| compound | system | theory | remark | closest H···O contact, H of the molecule to O of the surface [Å] | precursor Ru height above the top non-hydrogen atom of the undisturbed layer [Å] | net Bader charge of the adsorbed molecule [e] |
|---|---|---|---|---|---|---|
| model SiOCH: methylated a-SiO₂, 2.8 Si-CH₃ nm⁻², 1.4 OH nm⁻² | bis(ethylcyclopentadienyl)ruthenium adsorbed on a full inhibitor layer of bis(dimethylamino)dimethylsilane (bound by SiMe2(NMe2)2 + H* → SiC4H12N* + C2H7N; 0.7 per nm²), 1.45 nm² of surface per supercell | r²SCAN+rVV10 | one patch of a glass that a learned potential made; the slab may have a lower form | 2.52 | 0.2 | 0.01 |